Calculated properties

Crystal  Space group  Case  Theory  Remark  a_iso(⁶⁷Zn) [MHz]  ⁶⁷Zn anisotropic hyperfine constant b (A∥ = a + 2b) [MHz]
wurtzite ZnO  #186  nearest-neighbor Li_i–Ag_Zn pair, charge +1, spin 1/2, about Cs symmetry, nucleus: Zn with 4 O at 1.94 to 2.03 Å, 2.79 Å from the atom with the most spin  DFT-HSE06  the isotropic part lacks core polarization  -10.5  -1.22